- Zr3TiSe8 in Amm2: GGA-PBEsol (remark: doubtful: it relaxed to a cell whose proportions differ from the given one's by over 8%) heat of formation -1.15 eV/atom